First-principles data

| formula | symmetry | theory | remark | result |
|---|---|---|---|---|
| BaSrZnB2O6 | Cm | r2SCAN+D3(BJ) | without LO-TO splitting | highest optical phonon frequency at Γ 1248 cm-1 |
| orthorhombic BaCdGa₃ | F222, No. 22 | WC | - | mean density of states in a window of roughly ±0.4 eV centred on EF 0.369 states/eV per atom |
| rhombohedral Pb₃Si₂ | R3̄m, No. 166 | r2SCAN+SOC | - | mean density of states in a window of roughly ±0.2 eV centred on EF 0.141 states/eV per atom |
| trigonal Hg₆S₃Se₂Te | P31m, No. 157 | PET-OMat-S (machine-learned potential) | - | elastic stiffness coefficient c44 11.90 GPa; polycrystalline Poisson's ratio ν (Hill average) 0.354; isotropic aggregate VP 2.893 km/s; aggregate shear-wave velocity VS 1.375 km/s; elastic Debye temperature θD 148.4 K |